DFT results

When gaseous dmamp (name: 1-dimethylamino-2-methyl-2-propoxyl radical) is calculated with ωB97M-V without VV10//ωB97X-D3(BJ), the molecular dipole moment is 2.26 D.
When gaseous TiOF2 (name: difluorooxotitanium) is calculated with ωB97M-V without VV10//ωB97X-D3(BJ), the molecular dipole moment is 1.15 D.
When gaseous NiHI is calculated with PBE0-D3(BJ), the dipole moment μ is 1.86 D, the highest occupied molecular orbital (HOMO) energy is -7.71 eV, the calculated HOMO-LUMO energy gap is 3.56 eV, the zero-point vibrational energy is 15.0 kJ/mol, the absolute entropy at 298 K (standard state) is 288 J/(mol K) and the ω of the strongest IR band (harmonic) is 1929 cm^-1.
When gaseous InMe2(acac) (acac: acetylacetonato) is calculated with PBE0-D3(BJ), the dipole moment μ is 1.62 D, the highest occupied molecular orbital (HOMO) energy is -6.58 eV, the calculated HOMO-LUMO energy gap is 5.30 eV, the zero-point vibrational energy is 481.4 kJ/mol, the absolute entropy at 298 K (standard state) is 510 J/(mol K) and the ω of the strongest IR band (harmonic) is 1660 cm^-1.
We ran ωB97M-V without VV10//ωB97X-D3(BJ) on gaseous CuI2 (name: copper diiodide) and found that its molecular dipole moment is 0.00 D.
When gaseous ZrOBr (name: bromooxozirconium) is calculated with ωB97M-V without VV10//ωB97X-D3(BJ), the molecular dipole moment is 5.42 D.
We ran PBE0-D3(BJ) on gaseous Ca(acac)2 (acac: acetylacetonato) and found that its dipole moment μ is 0.00 D, its highest occupied molecular orbital (HOMO) energy is -6.45 eV, its calculated HOMO-LUMO energy gap is 5.26 eV, its zero-point vibrational energy is 589.2 kJ/mol, its absolute entropy at 298 K (standard state) is 569 J/(mol K) and its ω of the strongest IR band (harmonic) is 1650 cm^-1.
We ran ωB97M-V without VV10//ωB97X-D3(BJ) on gaseous Au(PF3) (name: (trifluorophosphine)gold) and found that its molecular dipole moment is 1.49 D.